DFT results

Crystal  Case  Functional  Remark  Strain energy E$_{strain}$ relative to the zero-stress cell [meV per formula unit]  Average in-plane stress (tensile positive) [GPa]
Sr$_{2}$TiO$_{4}$ (Ruddlesden-Popper)  (001)-oriented film under +0.5% biaxial strain, space group I4/mmm  r2SCAN+rVV10  not checked against measurements  4.3  1.4